Computed values

Ti5Al2Sb [#140], Mössbauer signal from 121Sb nuclei by r2SCAN meta-GGA => chemical isomer shift of antimony with respect to InSb 2.37 mm/s, Sb quadrupole interaction eQV_zz -0.87 mm/s, electric field gradient Vzz at Sb 1.98 ×10²¹ V/m², EFG asymmetry parameter η at the Sb site 0.16
Sn6SiO8 [#186] by GW (G0W0 from r2SCAN) => calculated electronic band gap 3.21 eV
Sr2Ir4InSn3 [#115] by r2SCAN meta-GGA => mean Bader atomic volume of strontium 18.4 Å3, mean Bader atomic volume of iridium 26.5 Å3, mean Bader atomic volume of indium 18.8 Å3, mean Bader atomic volume of tin 20.1 Å3
Cu3MnSe4 [P-43m] by r2SCAN meta-GGA => bulk elastic modulus 29 GPa